First-principles data

Q: What does DFT (r2SCAN) give for CaMg3Cu20CdZn15 in R3m, #160 (wavelength: 633, thickness: 10)?
A: The b* color value (+ yellow, − blue) is 3, the metric chroma (C*) is 10, the solar absorptivity of a planar surface is 21 %, the luminous transmittance in daylight (10 nm film) is 38 %, the width of the energy window where the principal components of Re ε differ in sign is 0.00 eV and the reflectance difference between polarizations at 633 nm is 10 points.

Task: estimate the r²SCAN+D4 result for AuSbTe4 in P-3m1, #164 (wavelength: 633, thickness: 10).
Answer: b* color value (+ yellow, − blue) 4, metric chroma (C*) 5, solar absorptivity of a planar surface 23 %, luminous transmittance in daylight (10 nm film) 25 %, width of the energy window where the principal components of Re ε differ in sign 0.00 eV and reflectance difference between polarizations at 633 nm 9 points

Q: What does DFT-PBEsol give for Na2Zn11Al6 in R-3m, #166 (wavelength: 633, thickness: 10)?
A: The b* color value (+ yellow, − blue) is 0.0, the metric chroma (C*) is 0.0, the solar absorptivity of a planar surface is 19 %, the luminous transmittance in daylight (10 nm film) is 12 %, the width of the energy window where the principal components of Re ε differ in sign is 0.00 eV and the reflectance difference between polarizations at 633 nm is 5 points.

Task: estimate the DFT (r2SCAN) result for AgTe2 in P-3m1 (wavelength: 1240, thickness: 10).
Answer: b* color value (+ yellow, − blue) 0.0, metric chroma (C*) 1, solar absorptivity of a planar surface 16 %, luminous transmittance in daylight (10 nm film) 30 %, width of the energy window where the principal components of Re ε differ in sign 0.00 eV and reflectance difference between polarizations at 1240 nm 4 points

Task: estimate the r²SCAN+rVV10 result for Cu11CoIn4S16 in P-4m2, #115 (wavelength: 555, thickness: 200).
Answer: b* color value (+ yellow, − blue) -10, metric chroma (C*) 11, solar absorptivity of a planar surface 61 %, luminous transmittance in daylight (200 nm film) 10 %, width of the energy window where the principal components of Re ε differ in sign 0.00 eV and reflectance difference between polarizations at 555 nm 2 points

Q: What does DFT-PBEsol give for TaCrGe in P-62m, #189 (wavelength: 633, thickness: 10)?
A: The b* color value (+ yellow, − blue) is -1, the metric chroma (C*) is 6, the solar absorptivity of a planar surface is 41 %, the luminous transmittance in daylight (10 nm film) is 12 %, the width of the energy window where the principal components of Re ε differ in sign is 0.00 eV and the reflectance difference between polarizations at 633 nm is 1 points.